r²SCAN gives ordered In0.2Ga0.8As in No. 8 a directional harmonic mean hole mass ⟨1/m_h*⟩⁻¹ of 0.103 m0. r²SCAN gives K6AsBi in No. 187 (remark: doubtful) a directional harmonic mean hole mass ⟨1/m_h*⟩⁻¹ of 1.273 m0. mBEEF predicts that chalcopyrite CdSiSb2 has a directional harmonic mean hole mass ⟨1/m_h*⟩⁻¹ of 0.092 m0. r2SCAN+D3(BJ) predicts that CuScCaSe3 in No. 11 has a directional harmonic mean hole mass ⟨1/m_h*⟩⁻¹ of 0.677 m0. r2SCAN+D3(BJ) gives digallium pentatelluride in No. 87 a directional harmonic mean hole mass ⟨1/m_h*⟩⁻¹ of 0.423 m0. vdW-DF2 gives Rb6Te5Se in P31m a directional harmonic mean hole mass ⟨1/m_h*⟩⁻¹ of 1.515 m0. LDA gives PdCs2S2 in No. 71 a directional harmonic mean hole mass ⟨1/m_h*⟩⁻¹ of 0.932 m0, an arithmetic mean of the Voigt and Reuss shear moduli of 16.01 GPa, a modulus of elasticity (Hill average) of 42.55 GPa, a VRH Poisson's ratio of 0.329 and a longitudinal sound velocity v_l (polycrystalline) of 3.407 km s⁻¹. GGA-PBEsol gives ZrMoO5 in C2/c (remark: doubtful) a directional harmonic mean hole mass ⟨1/m_h*⟩⁻¹ of 0.618 m0.